DFT results

amorphous SiO2 slab bearing 4.1 OH per square nanometer of surface, band of the Si-C stretch of C bonded to two C and Si (mixed with the C-C stretch of CH bonded to two C; bend of CH bonded to two C; one mode per cell) at the reacting site after the step O-H* + SiPh(OMe)3 → O-SiPh(OMe)2* + MeOH, simulation cell of 1.5 nm² by r²SCAN+rVV10 (remark: such values missed their lab check in r2SCAN+rVV10; one small patch, and a learned potential made the glass; the product may have lower forms) → harm. freq. 1149 cm⁻¹